First-principles data

crystal  symmetry  system  theory  remark  result
monoclinic hafnium oxide  P21/c, No. 14  B_{Hf} defect, charge +3, off-site B (interstitial–vacancy-like), no free-carrier scattering, 1×10²⁰ cm⁻³, a < b < c  PBEsol (partly with r2SCAN force constants) + T-matrix and Boltzmann transport  the same calculation in r2SCAN missed its lab check on dopants that give free carriers; the defect's scattering is probably a little low; the host's anharmonic force constants fit less well than usual  κph (∥ a, 300 K) 9.32 W/m-K; lattice thermal conductivity along the b axis at room temperature 10.2 W/m-K; lattice thermal conductivity perpendicular to the ab plane at room temperature 8.17 W/m-K
interstitial H in a-InGaZnO4 cooled at a rate of 3 K ps⁻¹  -  independent structural model 1 with 168 atoms  HSE06 + transition-state theory with r2SCAN prefactors  a learned potential made the glass; the activation energy is too high, to judge by measurements; corrected for the glass's own relaxation  common logarithm of the defect's diffusion coefficient in cm² s⁻¹, charge state +1, 100 °C -18.7; common logarithm of the defect's diffusion coefficient in cm² s⁻¹, charge state +1, 200 °C -14.8; common logarithm of the defect's diffusion coefficient in cm² s⁻¹, charge state +1, 300 °C -12.3
amorphous In-Zn-O with In:Zn = 1:2  -  O atom (bonded to 1 In and 2 Zn; 3.14 Å from the defect) at an O vacancy (charge 0; the missing O was bonded to 1 In and 2 Zn; nearest metals Zn at 1.6 Å, Zn at 1.6 Å, In at 1.9 Å, Zn at 3.3 Å and Zn at 3.4 Å)  HSE06 on r2SCAN geometries  such values missed their lab check; a learned potential made the glass  ¹⁷O quadrupole coupling constant (C_Q) 5.68 MHz
initially bare Mo(100), after adsorbing 10.1 Br per nm²  -  removal of one surface atom as Mo(g), 0.79 nm² cell  rev-vdW-DF2//r2SCAN+rVV10  not checked against measurements; an upper bound; r2SCAN+rVV10's magnetism here may be an artefact  E_rem, lowest value among the sites found, any ligands sourced from the surface 6.85 eV
low-cristobalite SiO2(101) with 4.9 single silanol groups per square nanometre  -  reaction O-Fe(iPr-amd)* + H2S → O-Fe(SH)* + HiPr-amd (co-reactant's ligand exchange; following O-H* + Fe(iPr-amd)2 → O-Fe(iPr-amd)* + HiPr-amd; the grafted Fe is bonded to one O and one OH of the surface; iPr-amd = N,N'-diisopropylacetamidinato), 1.63 nm² supercell  transition-state theory on ωB97M-V//r2SCAN+rVV10  r2SCAN+rVV10 missed its lab check on barriers; the products lie above the transition state  lg(r/s⁻¹) per free surface site, gas → TS, 1 Torr, 200 °C 4.8; lg(r/s⁻¹) per free surface site, gas → TS, 1 Torr, 300 °C 4.4; lg(r/s⁻¹) per free surface site, gas → TS, 1 Torr, 400 °C 4.1; log10[k(100 °C)/s⁻¹], starting from the adsorbed state 9.2; log10[k(200 °C)/s⁻¹], starting from the adsorbed state 9.9; log10[k(300 °C)/s⁻¹], starting from the adsorbed state 10.3
4H-silicon carbide  P63mc, No. 186  Be_{Si}-Ga_{Si} associate, 4H polytype, charge -1, on the Si site with 4 C at 1.89 to 1.90 Å, atom: Be with 4 C at 1.82 to 2.20 Å, part of the defect  DFT-r2SCAN  the ground state's spin is unsure  ground-state q_Bader(Be) 1.64 e
c-silicon  -  Ga_{Si}-Cr_{i} associate, charge 0, spin 5/2, about C3v symmetry, nucleus: Cr with 9 Si at 2.50 to 2.76 Å and 1 Ga at 2.51 Å, part of the defect and with the most spin  DD-PBE0 on HSE06 geometries  transition-metal guests' couplings missed their lab check; the orbital term is left out, and may be large  ⁵³Cr isotropic HFCC a_iso 14.9 MHz; ⁵³Cr dipolar hyperfine coupling A_dip (A∥ = A_iso + 2A_dip) -0.04 MHz
interstitial hydrogen near the interface between amorphous HfO2 and the underlying amorphous SiO2  -  on the a-HfO2 side, 5.5 Å from interface 2, bonds: 1 O at charge +2, 3 Hf at charge -1, Fermi level at the valence band maximum of a-HfO2, chemical potential from H2 molecules  DFT-HSE06  one site in one model; its depth differs with its charge; not checked against measurements  formation energy, charge state -1 4.39 eV
interstitial O near the interface of HfO2 on GaN(0001)  -  5.4 Å into the GaN from interface 2, the N face, (000-1), of GaN against HfO2, bonded to 4 Ga at charge +2, bonded to 2 Ga + 1 N at charge 0, Fermi level at the VBM of GaN, against O2 molecules  DFT-HSE06  one site in one model; not checked against measurements  formation energy, charge state 0 1.73 eV
monoclinic zirconia  P21/c, No. 14  La_{Zr}-La_{Zr} associate, charge -1, spin 1/2, about C1 symmetry, nucleus: O with 2 Zr at 2.09 to 2.15 Å and 2 La at 2.39 to 2.40 Å, 2.52 Å from the atom with the most spin  DFT-HSE06  this charge is never the stable one  ¹⁷O HFC principal value Aii (lowest in magnitude) 1.69 MHz; ¹⁷O HFC principal value Aii (second largest in magnitude) 1.84 MHz; largest-magnitude principal value of the ¹⁷O hyperfine tensor -24.8 MHz; core-polarization contribution to the ¹⁷O isotropic hyperfine coupling constant 7.29 MHz
CN adsorbed on Ir(211) precovered with 3.7 CHC per nm²  -  1.09 nm² cell  optB88-vdW//rev-vdW-DF2  the same calculation in rev-vdW-DF2 missed its lab check on clean surfaces; the search may have missed a lower arrangement of the layer  ΔEf (vs. CH4(g), NH3(g), H2(g)) 2.00 eV; ΔΔE_ads vs. clean surface (positive = weaker binding) 0.34 eV
adsorbed MoCl5 on a bare β-Ga2O3 (010) surface  -  molecularly adsorbed at 0.73 per nm²  r2SCAN+rVV10  partly dissociated, with a bond stretched by over 18%; the gap nearly closes, so it's sensitive to the cell and method; the surface is metastable, as it has a lower form; at best metastable, as a reacted form is lower in r2SCAN+rVV10; a bond of the surface opens  E_def,surf 2.56 eV; distortion energy of the adsorbate, E_dist,ads 2.36 eV; adsorbate-surface interaction energy relative to the deformed fragments -8.78 eV; adsorption energy contribution from nonlocal vdW correlation -0.62 eV; adsorption-induced change in zero-point energy 0.04 eV; maximum harmonic frequency of the adsorbate 739 cm⁻¹
amorphous In-Ga-Zn-O (In:Ga:Zn = 3:2:1)  -  O atom (bonded to 2 In and 1 Ga; 2.77 Å from the defect) at interstitial H (charge -1; as a hydroxyl; nearest metals Ga at 2.3 Å, Ga at 2.6 Å, Zn at 2.6 Å, Ga at 2.7 Å and In at 2.9 Å)  LAK on r2SCAN geometries  such values missed their lab check; a learned potential made the glass; it may ionize in a larger cell; metals trap two of the electrons, and in HSE06 such forms are almost never as stable as charge +1  ¹⁷O quadrupole coupling constant (C_Q) 4.50 MHz
amorphous In-Ga-Zn-O (In:Ga:Zn = 2:1:1)  -  O atom (bonded to 3 In and 1 Ga; 3.77 Å from the defect) at an O vacancy holding two H (charge 0; as two H on metals; the missing O was bonded to 3 In; nearest metals In at 1.9 Å, In at 2.1 Å, In at 2.3 Å, In at 3.1 Å and Ga at 3.4 Å)  HSE06 on r2SCAN geometries  such values missed their lab check; a learned potential made the glass  ¹⁷O quadrupole coupling constant (C_Q) 1.72 MHz
TaN (tantalum nitride)  P-6m2, No. 187  (10-10) cleavage with V replacing Ta atoms at the fracture plane, WC-type structure, 2.95 V per nm² or 1 per 4 primitive cells of the plane, neutral cell, cut between atomic planes 1.70 Å apart, with N outermost on one side and Ta on the other, with V in the crystal before cleaving  DFT-r2SCAN  r2SCAN probably overstates the clean faces' magnetism  Bader charge on V 1.25 e; d_min(V-N) 2.196 Å; sheet-normal dilatation -0.05 Å
bare TiSi2 (001) substrate (C54 phase)  -  surface Si atom (bonded to 2 Si and 4 Ti, and to C of the adsorbate; 0.1 Å above the adsorbate-free surface's top heavy atom) beside intact adsorbed CF3, θ = 0.64 nm⁻²  PBEsol ΔSCF on r2SCAN+rVV10 geometries  its lab check passed, but had no case like this; the thin slab distorts; the surface is metastable, as it has a lower form  Si 2p3/2 core-level binding energy (CLBE, Fermi-level reference, aligned to one measured peak) 99.62 eV; XPS chemical shift of Si 2p3/2 from the substrate component 0.47 eV